Calculated properties

According to r2SCAN meta-GGA, a neutral carbon monovacancy (site 2 of 3) in Ti4VAl2C3 in R3m, No. 160 (40-atom supercell, referenced to the pure elements) has an energy of formation of 2.55 eV.
At the HSE06 hybrid DFT level, MgGa2Te4 in I-42m, No. 121 shows an atomic volume of 32.4 A^3/atom.
At the DFT-LDA level, Ca6Zn5Sn in Immm, No. 71 shows an E_f of -0.29 eV/atom.
At the HSE06 hybrid DFT level, the (110) surface of Mg2C in Fm-3m (15.3 Å film) shows a theoretical E_g^dir of 1.316 eV.
According to r2SCAN meta-GGA, cadmium replacing indium in SrPtIn in P31m, No. 157 (substituted fraction x = 1/9) has an a-axis length of 7.661 Å, a cell length c of 4.328 Å, an average bond length at the dopant site (12 nearest neighbors) of 3.255 Å and a relative change in volume per atom of -0.036 %.
At the r2SCAN meta-GGA level, Ni substituting for Pt (site 2 of 4) in Ti2Pt9Pd in P4/mmm (1 in 18) shows a D(E) averaged from about 0.4 eV below to about 0.4 eV above E_F of 0.740 states/eV per atom.
According to DFT (PBEsol), V8Ru in I4/mmm, No. 139 has a D(E) averaged from about 0.2 eV below to about 0.2 eV above E_F of 1.221 states/eV per atom, a Hill-averaged shear modulus G_H of 54.28 GPa, a modulus of elasticity (Hill average) of 150.3 GPa, a single-crystal elastic constant C11 of 333.2 GPa, a single-crystal elastic constant C12 of 149.2 GPa and a single-crystal elastic constant C13 of 164.2 GPa.
At the r2SCAN meta-GGA level, selenium replacing tellurium in CdZn3S2Te2 in P-4m2, No. 115 (substituted fraction x = 1/8) shows an a-axis length of 4.127 Å, a cell length c of 11.66 Å, an average bond length at the dopant site (4 nearest neighbors) of 2.556 Å and a relative change in volume per atom of -1.402 %.
At the MACE-MPA-0 (machine-learned potential) level, sodium replacing potassium in ordered Cs2.5K0.5Bi in P-6m2, No. 187 (substituted fraction x = 1/4) shows a substitution energy of 0.12 eV.
According to r2SCAN meta-GGA, TiVGe(100) surface in Pnma, No. 62 (6.6 Å slab) (remark: doubtful: the cells may be in different spin or electronic states, so their differences needn't come from the stated change) has a magnetization M of 0.43 μB/atom.
At the WC level, TaV5C4(100) surface in C2/m, No. 12 (18.4 Å slab) shows a D(E) averaged from about 0.2 eV below to about 0.2 eV above E_F of 0.760 states/eV per atom.
At the HSE06 hybrid DFT level, Pt2Au3(10-11) surface in R-3m, No. 166 (4.9 Å slab) (remark: doubtful: it includes the strain energy of another functional's geometry) shows a surface energy of 1.33 J m-2.
At the EV93 level, Al4PAsSb2(11-20) surface in P3m1, No. 156 (6.2 Å slab) shows a VBM depth below vacuum of 4.87 eV.
At the vdW-DF2 level, Sc3Pt2In(101) surface in P4/mmm, No. 123 (6.3 Å slab) (remark: doubtful) shows a D(E) averaged from about 0.2 eV below to about 0.2 eV above E_F of 0.985 states/eV per atom.
According to HSE06 hybrid DFT, Mo substituting for Pd in TaPd in P4/nmm (1 in 16) (remark: doubtful: it includes the strain energy of another functional's geometry) has a substitution energy of 1.92 eV.
According to HSE06 hybrid DFT, MgRh2Si in Fm-3m, No. 225 has a theoretical energy band gap of 0.00 eV.